At the DD-PBE0 on HSE06 geometries level, a Fe–N defect pair (Fe(Ga)–N(i)) in hexagonal GaN (charge -1, spin 3/2, about Cs symmetry, nucleus: Ga with 4 N at 1.91 to 1.98 Å, 3.24 Å from the atom with the most spin, mean of 2 alike) shows a ⁶⁹Ga nuclear quadrupole coupling eQV_zz/h of -13.2 MHz and a spin-up minus spin-down electron count in the atom's Voronoi cell of 0.005 electrons.